DFT results

compound  system  functional  remark  result
CN on Rh(111)  cell cross-section 1.01 nm^2  rev-vdW-DF2  -  Φ at 15.9 adsorbates per nm² 8.95 eV; average Bader charge per adsorbate at a coverage of 15.9 nm⁻² -0.25 e
H/Ti5Si3(0001) adlayer system with atomic H on the mixed Si/Ti termination  cell cross-section 1.44 nm^2  rev-vdW-DF2  lies above a mixture of thinner and denser layers in rev-vdW-DF2  Φ at 8.3 adsorbates per nm² 4.30 eV; average Bader charge per adsorbate at a coverage of 8.3 nm⁻² -0.62 e; Φ at 12.5 adsorbates per nm² 4.31 eV; average Bader charge per adsorbate at a coverage of 12.5 nm⁻² -0.61 e
clean (100) surface of cubic TaN after uptake of 2.6 O atoms/nm²  0.77 nm^2 surface supercell  RPBE//r2SCAN+rVV10  a rebuilt layer, which a real surface needn't reach; r2SCAN+rVV10's magnetism here may be an artefact; the starting surface has a lower form  WF 4.59 eV; modification-induced work function change, ΔΦ 1.65 eV
an adlayer of OH on Co/Si-terminated CoSi(100)  1.17 nm² cell  rev-vdW-DF2  the surface itself rearranges; at best metastable in rev-vdW-DF2  Φ at 11.9 adsorbates per nm² 4.68 eV; average Bader charge per adsorbate at a coverage of 11.9 nm⁻² -0.73 e; Φ at 15.4 adsorbates per nm² 3.96 eV; average Bader charge per adsorbate at a coverage of 15.4 nm⁻² -0.73 e
initially bare Ni(100), after adsorbing 4.2 S per nm²  0.96 nm² cell  rev-vdW-DF2//r2SCAN+rVV10  its electronic state is in doubt; r2SCAN+rVV10 missed its lab check on level shifts  WF 5.38 eV; modification-induced work function change, ΔΦ 0.19 eV
initially unpassivated silver (100) surface with chlorine adsorbed to an areal density of 12.0 atoms/nm²  1.33 nm^2 surface supercell  r2SCAN+rVV10  a rebuilt layer, which a real surface needn't reach; this method missed its lab check on level shifts  WF 5.68 eV; modification-induced work function change, ΔΦ 1.41 eV
NO on Ru(0001)  cell cross-section 1.02 nm^2  rev-vdW-DF2  -  Φ at 9.8 adsorbates per nm² 6.33 eV; average Bader charge per adsorbate at a coverage of 9.8 nm⁻² -0.44 e; Φ at 11.8 adsorbates per nm² 6.41 eV; average Bader charge per adsorbate at a coverage of 11.8 nm⁻² -0.42 e; Φ at 13.8 adsorbates per nm² 6.96 eV; average Bader charge per adsorbate at a coverage of 13.8 nm⁻² -0.45 e
pseudomorphic Ir overlayer on TiN(111) with a complete O layer occupying the next N lattice sites  overlayer coverage Θ = 1 monolayer  r2SCAN+rVV10  an idealized termination  electron work function 4.87 eV; shortest distance between the first layer and substrate O atoms 1.97 Å; net atomic charge from Bader analysis, per first-layer atom 0.19 e; abs(μ_spin) per atom (Hirshfeld, top layer) 0.00 μ_B; surface-layer d-band centre with respect to the Fermi level -1.38 eV
CH3O-covered Al/Ir-terminated IrAl(110)  cell cross-section 1.02 nm^2  rev-vdW-DF2  -  Φ at 5.9 adsorbates per nm² 2.90 eV; average Bader charge per adsorbate at a coverage of 5.9 nm⁻² -0.81 e
an adlayer of SiH3 on Mo(321)  1.11 nm² cell  rev-vdW-DF2  -  Φ at 0.9 adsorbates per nm² 4.53 eV; average Bader charge per adsorbate at a coverage of 0.9 nm⁻² -0.60 e; Φ at 2.7 adsorbates per nm² 4.65 eV; average Bader charge per adsorbate at a coverage of 2.7 nm⁻² -0.61 e; Φ at 7.2 adsorbates per nm² 4.71 eV; average Bader charge per adsorbate at a coverage of 7.2 nm⁻² -0.38 e
adlayer of CH3CH(CH2)CH3 on the Al termination of RuAl(100)  cell cross-section 1.07 nm^2  rev-vdW-DF2  -  Φ at 3.7 adsorbates per nm² 4.02 eV; average Bader charge per adsorbate at a coverage of 3.7 nm⁻² -0.78 e; Φ at 4.7 adsorbates per nm² 4.29 eV; average Bader charge per adsorbate at a coverage of 4.7 nm⁻² -0.76 e; Φ at 5.6 adsorbates per nm² 4.22 eV; average Bader charge per adsorbate at a coverage of 5.6 nm⁻² -0.75 e
one Ru atom on free-standing pristine graphene, at 6% biaxial tension  where it lands, in a periodic sheet of 72 atoms  r2SCAN+rVV10  -  work function of the face carrying the atom 4.30 eV